Formula, Symmetry, Method, Remark, Result
K2AgLaBr6, P21/c, r²SCAN+rVV10, -, mean Bader charge (K) 0.85 e; mean Bader charge (Ag) 0.56 e; mean Bader charge (La) 1.99 e; mean Bader charge (Br) -0.71 e
C8H8CuN2O6, P21/c, r²SCAN+rVV10 shifted to the HSE06 gap, -, refractive index at 589 nm (at 43° from a) 1.52; refractive index at 589 nm (at 26° from c) 1.61; refractive index at 589 nm (along b) 1.66
HfNbCoSi2, C2/m, DFT (r2SCAN), -, plasma frequency 2.11 eV; rms Fermi velocity 2.31 ×10⁵ m/s; resistivity times mean free path 27.9 ×10⁻¹⁶ Ω m²; lowest plasma frequency 2.01 eV; highest plasma frequency 2.25 eV; resistivity times mean free path along best axis 24.8 ×10⁻¹⁶ Ω m²
Hf2Nb4C3P3, C2/c, DFT (r2SCAN), -, mean Bader charge (Hf) 1.86 e; mean Bader charge (Nb) 1.56 e; mean Bader charge (C) -1.95 e; mean Bader charge (P) -1.37 e
Ho2Ni2Al, Immm, DFT (r2SCAN), -, shear modulus 39.9 GPa; Young's modulus 106 GPa; Poisson ratio 0.32; density 8.66 g/cm³; hydrostatic bulk modulus 99.9 GPa; universal anisotropy index 0.60
Ca2Au2Zn, Immm, DFT (r2SCAN), -, "electrons per atom (filled shells, Au 5d) 9.8; band centre from the Fermi level (filled shells, Au 5d) -4.91 eV; electrons per atom (filled shells, Zn 3d) 10; band centre from the Fermi level (filled shells, Zn 3d) -7.49 eV"
Sm5Ga3, I4/mcm, DFT (r2SCAN), -, states at the Fermi level 0.84 per eV per atom
SrFeAl9, P63/mmc, DFT (r2SCAN), -, states at the Fermi level per eV per atom of its element (Sr 4d) 0.14; states at the Fermi level per eV per atom of its element (Fe 3d) 0.41; states at the Fermi level per eV per atom of its element (Al 3p) 0.22
Rb2Cr2US6, C2/m, r²SCAN+rVV10, -, "band centre from the valence band top (filled shells, U 5f) -0.83 eV; electrons per atom (filled shells, S 3p) 4.7; band centre from the valence band top (filled shells, S 3p) -3.25 eV"
ScRu6P4, P-6m2, DFT (r2SCAN), -, plasma frequency 3.06 eV; rms Fermi velocity 3.50 ×10⁵ m/s; resistivity times mean free path 20.2 ×10⁻¹⁶ Ω m²; lowest plasma frequency 2.03 eV; highest plasma frequency 4.45 eV; resistivity times mean free path along best axis 9.71 ×10⁻¹⁶ Ω m²
LaAlIrO6, P-31c, DFT (r2SCAN), -, field gradient Vzz (La) -12.2 ×10²¹ V/m²; field gradient's asymmetry (La) 0.05; quadrupole coupling size (La) 60.8 MHz; highest NQR line (La) 13.0 MHz; field gradient Vzz (Al) 0.23 ×10²¹ V/m²; field gradient's asymmetry (Al) 0.32
AgAlGeSe4, I-4, r²SCAN+rVV10, -, bulk modulus 37 GPa
CsFeCl3·2H2O, Pcca, r²SCAN+U shifted to the HSE06 gap, -, onset of direct absorption at 1 per μm 5.09 eV; calculated onset above band gap 1.05 eV; onset of direct absorption at 10 per μm 5.79 eV; direct absorption at 589 nm 0.00 per μm; efficiency of an ideal solar cell 0.5 μm thick by direct absorption 0.0 %
CdC7H2O6·3H2O, P1, DFT (r2SCAN), -, energy above hull 148 meV/atom; cohesive energy 4.76 eV/atom; density 2.42 g/cm³
BaSrCu2, P63mc, r²SCAN+rVV10, -, shear modulus 9.4 GPa; Young's modulus 24.7 GPa; Poisson ratio 0.32; density 4.49 g/cm³; hydrostatic bulk modulus 21.8 GPa; universal anisotropy index 1.7
Y3Os, Pnma, DFT (r2SCAN), "metallic, and in good metals electrons carry most of the heat", bulk over shear modulus 2.15; longitudinal sound speed 3.92 km/s; transverse sound speed 2.10 km/s; mean sound speed 2.34 km/s; Debye temperature 233 K; minimum lattice thermal conductivity 0.50 W/(m K)